Formula; Space group; Case; Method; Result
CaCo2BP; I4mm; Mn replacing Co, 1 of 10 replaced; DFT (r2SCAN); "lattice constant a 3.623 Å; lattice constant c 10.27 Å; mean distance from the doped site to its 4 nearest neighbours 2.066 Å; change in volume per atom 0.392 %"
ZrNb2WN4; P3m1; Ta replacing Nb (site 1 of 2), 1 of 8 replaced; DFT (r2SCAN); "lattice constant a 2.976 Å; lattice constant c 11.27 Å; mean distance from the doped site to its 6 nearest neighbours 2.186 Å; change in volume per atom -0.036 %"
CaTlI3; P2_1/m; -; r²SCAN+rVV10; "lattice constant a 9.198 Å; lattice constant b 4.588 Å; lattice constant c 9.749 Å; density 5.078 g/cm³; mean distance to the nearest neighbour 3.147 Å; β of the conventional cell 96.39 °"
WCo2Ga; P4/mmm; -; DFT (r2SCAN); "lattice constant a 2.703 Å; lattice constant c 6.637 Å"
Au2Ag8Zn; C2/m; -; DFT (r2SCAN); "lattice constant a 14.76 Å; lattice constant b 4.074 Å; lattice constant c 6.467 Å; density 11.71 g/cm³; mean distance to the nearest neighbour 2.856 Å; β of the conventional cell 105.3 °"
Pb2HgO2Cl2; C2/m; -; DFT (r2SCAN); "lattice constant a 11.90 Å; lattice constant b 3.927 Å; lattice constant c 7.978 Å; density 7.646 g/cm³; mean distance to the nearest neighbour 2.427 Å; β of the conventional cell 123.2 °"
Nb14PtSn; Cmmm; -; DFT (r2SCAN); "lattice constant a 6.863 Å; lattice constant b 9.232 Å; lattice constant c 9.094 Å"
Co5Pd2Ni; R3m; Cu substituting for Co (site 4 of 5), 5% Cu; DFT (PBEsol); "lattice constant a 2.563 Å; lattice constant c 49.27 Å; mean distance from the doped site to its 12 nearest neighbours 2.513 Å; change in volume per atom 0.318 %"
ScBiO4; Cmmm; Hf replacing Sc, 1 of 4 replaced; DFT (r2SCAN); "lattice constant a 6.792 Å; lattice constant b 6.980 Å; lattice constant c 3.323 Å"
CdZn5S6; R3; Te replacing S (site 4 of 4), 1 of 12 replaced; DFT (r2SCAN); "lattice constant a 6.762 Å; lattice constant c 19.23 Å; mean distance from the doped site to its 4 nearest neighbours 2.592 Å; change in volume per atom 3.350 %"
Zr3Ta5C8; Cm; -; DFT (r2SCAN); "lattice constant a 5.566 Å; lattice constant b 3.214 Å; lattice constant c 21.13 Å"
RbCu2Br3; Cmcm; S replacing Br (4-fold site), 1 of 12 replaced; hybrid DFT (HSE06); "lattice constant a 9.860 Å; lattice constant b 12.88 Å; lattice constant c 5.561 Å; mean distance from the doped site to its 4 nearest neighbours 2.255 Å; change in volume per atom -1.953 %"
Mg2Rh2Al; P4/mbm; -; DFT (r2SCAN); "lattice constant a 6.299 Å; lattice constant c 4.126 Å; density 5.709 g/cm³; mean distance to the nearest neighbour 2.523 Å; shortest distance between two atoms 2.419 Å"
RuGa2Al6; P31m; -; DFT (r2SCAN); "lattice constant a 7.101 Å; lattice constant c 3.261 Å"
BaPd2PSb; I4/mmm; -; DFT (r2SCAN); "lattice constant a 4.590 Å; lattice constant c 21.12 Å"
RuIr; Cm; -; DFT (r2SCAN); "lattice constant a 16.57 Å; lattice constant b 2.721 Å; lattice constant c 6.397 Å"
EuMg2Sb2; P-3m1; As replacing Sb, 8.33% As doping; DFT (PBEsol); "lattice constant a 4.644 Å; lattice constant c 7.473 Å; mean distance from the doped site to its 7 nearest neighbours 2.918 Å; change in volume per atom -1.468 %"
Au12Ge; Im-3; -; DFT (r2SCAN); "lattice constant a 7.748 Å; density 17.39 g/cm³; mean distance to the nearest neighbour 2.816 Å; shortest distance between two atoms 2.816 Å"
B2CSe; I-42d; -; hybrid DFT (HSE06); "lattice constant a 4.299 Å; lattice constant c 8.409 Å; density 4.813 g/cm³; mean distance to the nearest neighbour 1.767 Å; mean distance from Se to its 4 nearest neighbours 2.080 Å"
Zn2AlTe4; P-42m; Pb replacing Al, 1 of 4 replaced; DFT (r2SCAN); "lattice constant a 6.083 Å; lattice constant c 5.859 Å; mean distance from the doped site to its 4 nearest neighbours 2.872 Å; change in volume per atom 1.943 %"
Ir8SiO15; R3; near pair; DFT (PBEsol); "lattice constant a 14.21 Å; lattice constant c 8.277 Å; shortest distance between the two Si atoms 2.476 Å"
Pd5CuIn2; Pbam; -; DFT (r2SCAN); "lattice constant a 5.551 Å; lattice constant b 11.01 Å; lattice constant c 4.093 Å"
IrSiTe; P2_1/c; -; hybrid DFT (HSE06); "lattice constant a 6.308 Å; lattice constant b 6.259 Å; lattice constant c 6.331 Å; density 10.10 g/cm³; mean distance to the nearest neighbour 2.454 Å; β of the conventional cell 113.8 °"
K3HWOS4; Pmn21; P substituting for S (site 2 of 3), 1 in 16; hybrid DFT (HSE06); "lattice constant a 9.665 Å; lattice constant b 6.508 Å; lattice constant c 8.305 Å; mean distance from the doped site to its nearest neighbour 1.430 Å; change in volume per atom 0.991 %"
FeGa; R-3m; Au substituting for Fe (site 1 of 3), 1 in 13; DFT (PBEsol); "lattice constant a 12.43 Å; lattice constant c 7.664 Å; mean distance from the doped site to its 12 nearest neighbours 2.593 Å; change in volume per atom 4.346 %"
LaPd4B; P6/mmm; -; DFT (r2SCAN); "lattice constant a 5.478 Å; lattice constant c 7.640 Å"
YSc6N7; Immm; -; DFT (r2SCAN); "lattice constant a 3.218 Å; lattice constant b 4.572 Å; lattice constant c 22.58 Å"
CaMg4Au2; P4_2/mnm; Sr replacing Ca, 1 of 4 replaced; DFT (r2SCAN); "lattice constant a 8.332 Å; lattice constant c 4.466 Å; mean distance from the doped site to its 18 nearest neighbours 3.599 Å; change in volume per atom 1.026 %"
NiAu2In; I4/mmm; -; DFT (r2SCAN); "lattice constant a 4.095 Å; lattice constant c 7.843 Å; density 14.33 g/cm³; mean distance to the nearest neighbour 2.835 Å; shortest distance between two atoms 2.835 Å"
MgCu2Zn4; R-3m; -; DFT (r2SCAN); "lattice constant a 4.246 Å; lattice constant c 18.60 Å; density 7.082 g/cm³; mean distance to the nearest neighbour 2.509 Å; shortest distance between two atoms 2.473 Å"
Li6S2Se; C2/m; -; DFT (PBEsol); "lattice constant a 5.748 Å; lattice constant b 5.748 Å; lattice constant c 9.107 Å"
Ir6CoNi; C2/m; -; DFT (r2SCAN); "lattice constant a 8.433 Å; lattice constant b 3.778 Å; lattice constant c 7.564 Å"